First-principles data

Task: estimate the r²SCAN result for a Gd substitutional on C (GdC) in β-SiC (remark: this charge state isn't settled).
Answer: Gd–C nearest-neighbour bond length for charge +1 2.46 Å and displacement of Gd from the lattice site in charge state +1 0.90 Å